Calculations on a neutral vacancy on the Pd sublattice in tetragonal cesium tetrachloropalladate(II) (P4/mmm, No. 123) (28-atom cell) with DFT (PBE) yield a net spin moment of the cell of 0.000 μB and a largest spin moment on one atom of 0.000 μB.

With DFT (PBE), we obtain for tetragonal LaNbO8Si2 (I-4m2, No. 119) (remark: doubtful) a hole mass (harmonic mean over directions) of 1.381 m_e.

Calculations on Bi substituting for Te in a sheet of Sb2Se2Te (1 in 7) with DFT (PBE) yield a lattice constant a of 4.154 Å, a height between the outermost atoms of 7.230 Å, a mean distance from the doped site to its 6 nearest neighbours of 3.153 Å and a change in area per atom of 0.104 %.

With rev-vdW-DF2, we obtain for a neutral B-on-Ga antisite in GaBNSb (R3m) (28-atom cell, from the pure elements) a formation energy of 2.1 eV.